First-principles data

According to RPBE//r²SCAN+rVV10, the etch step *WCl3 + *Cl → WCl4(g) (the W is an adatom, and takes Cl from the terrace) on W(110) whose terrace holds 5.3 Cl atoms per nm² (periodic surface cell, 1.13 nm² in area) (remark: not checked against measurements; a structure isn't fully relaxed; the open-shell product is less sure) has a ΔE_des of the volatile product from its most stable adsorbed configuration located of 2.77 eV.
At the rev-vdW-DF2//r²SCAN+rVV10 level, the reaction Si2H6 → SiH2(SiH3)* + H* (opening one of the surface's Si-Ge bonds) on Si₀.₅Ge₀.₅(100)-(2×1) with the dangling bond of each dimer atom saturated by one Cl (1.22 nm² of surface per supercell) (remark: not checked against measurements; one random arrangement of the alloy) shows a ΔE_r for forming the adsorbed products from the non-interacting reactants, with the surface annealed of 0.27 eV.
At the LAK on r²SCAN geometries level, an O atom (bonded to 1 In, 1 Ga and 1 Zn; 3.63 Å from the defect) at an O vacancy (charge 0; the missing O was bonded to 2 In and 2 Zn; nearest metals Zn at 1.6 Å, Zn at 1.9 Å, In at 2.1 Å, In at 2.5 Å and Ga at 3.4 Å) in amorphous indium gallium zinc oxide with an atomic ratio of In:Ga:Zn = 2:1:1 (remark: such values missed their lab check; a learned potential made the glass) shows a ¹⁷O quadrupolar coupling constant C_Q of 4.24 MHz.
According to harmonic transition-state theory on RPBE//rev-vdW-DF2, the reaction HCN* → CH* + N* on Si-terminated ZrSi2(021) (axes c < a < b) has a log10 k_fwd (s⁻¹) at 200 °C of 1.3, a log10 k_fwd (s⁻¹) at 300 °C of 3.4, a log10 k_fwd (s⁻¹) at 400 °C of 4.9, a base-10 logarithm of the per-site reverse rate constant in s⁻¹ at 300 °C and unit coverages of -7.1 and a log10 of the reaction probability per incident gas molecule at 300 °C of -5.9.